We ran r²SCAN, against HSE06's band edges on the C_S defect in Ag2CdS3SiTe (Cm, no. 8) and found that its defect's acceptor level, above the valence-band top is 0.79 eV, its defect's deepest level, from the nearer band edge is 0.70 eV, its peak of the defect's emission is 0.62 eV and its defect's classical barrier to capture is 0.55 eV. We ran r²SCAN+rVV10, against HSE06's band edges on the C_N defect in N9Sb (P-1, no. 2) and found that its defect's acceptor level, above the valence-band top is 1.05 eV and its defect's deepest level, from the nearer band edge is 1.05 eV. We ran a hydrogen-like model (on r²SCAN+rVV10's band mass) on the Cu_Sn defect in Ge7SnTe8 (R3m, no. 160) (remark: a hydrogen-like estimate) and found that its defect's acceptor level, above the valence-band top is 0.00 eV and its defect's deepest level, from the nearer band edge is 0.00 eV. When the Sc_Ge defect in AsCd2Ge2P3 (C2, no. 5) is calculated with a hydrogen-like model (on r²SCAN's band mass) (remark: a hydrogen-like estimate), the defect's acceptor level, above the valence-band top is 0.02 eV and the defect's deepest level, from the nearer band edge is 0.02 eV. When the Ru_Si defect in NiSi64 (nickel silicide) (R-3m, no. 166) is calculated with r²SCAN, against HSE06's band edges, the defect's acceptor level, above the valence-band top is 0.86 eV and the defect's deepest level, from the nearer band edge is 0.04 eV. We ran r²SCAN+rVV10, against HSE06's band edges on the Mn_In defect in AgHg2InS4 (silver mercury indium sulfide) (Cm, no. 8) and found that its defect's acceptor level, above the valence-band top is 0.10 eV and its defect's deepest level, from the nearer band edge is 0.10 eV. We ran r²SCAN, against HSE06's band edges on Mg on Ti's site in Ba3SrTi4O12 (I4mm) and found that its defect's acceptor level, above the valence-band top is 0.29 eV and its defect's deepest level, from the nearer band edge is 0.39 eV. When the Ho_Hf defect in Sr2HfO4 (strontium hafnium oxide) (P42/ncm, no. 138) is calculated with r²SCAN, against HSE06's band edges, the defect's acceptor level, above the valence-band top is 1.21 eV, the defect's deepest level, from the nearer band edge is 1.21 eV, the peak of the defect's emission is 3.15 eV and the defect's classical barrier to capture is 2.34 eV. We ran r²SCAN, against HSE06's band edges on the Zn_Al defect in Ga3AlN4 (gallium aluminum nitride) (Cm, no. 8) and found that its defect's acceptor level, above the valence-band top is 0.72 eV and its defect's deepest level, from the nearer band edge is 0.72 eV. When the K_Sr defect in SrY2O4 (strontium yttrium oxide) (Pnma, no. 62) is calculated with r²SCAN, against HSE06's band edges, the defect's acceptor level, above the valence-band top is 0.74 eV and the defect's deepest level, from the nearer band edge is 0.74 eV. We ran r²SCAN, against HSE06's band edges on the O_i defect in wurtzite-stannite CdCu2Se4Si and found that its defect's acceptor level, above the valence-band top is 0.82 eV and its defect's deepest level, from the nearer band edge is 0.75 eV. We ran r²SCAN, against HSE06's band edges on the Hg_Ga defect in Sc3Ga5O12 (scandium gallium oxide) (Ia-3d, no. 230) and found that its defect's acceptor level, above the valence-band top is 2.05 eV and its defect's deepest level, from the nearer band edge is 2.05 eV. We ran r²SCAN, against HSE06's band edges on the V_Li defect in CsLiCl2 (cesium lithium chloride) (P4/nmm, no. 129) and found that its defect's acceptor level, above the valence-band top is 1.93 eV and its defect's deepest level, from the nearer band edge is 1.93 eV. When the In_Ti defect in O4SiTi (F-43m, no. 216) is calculated with r²SCAN, against HSE06's band edges, the defect's acceptor level, above the valence-band top is 2.10 eV and the defect's deepest level, from the nearer band edge is 2.10 eV. When the Mn_Ga defect in AgMg2GaTe4 (silver magnesium gallium telluride) (I-42m, no. 121) is calculated with r²SCAN+rVV10, against HSE06's band edges, the defect's acceptor level, above the valence-band top is 0.58 eV and the defect's deepest level, from the nearer band edge is 0.58 eV. We ran r²SCAN, against HSE06's band edges on the Zn_Al defect in Al2CS (I-42d, no. 122) and found that its defect's acceptor level, above the valence-band top is 1.01 eV, its defect's deepest level, from the nearer band edge is 1.01 eV, its peak of the defect's emission is 1.15 eV and its defect's classical barrier to capture is 0.93 eV.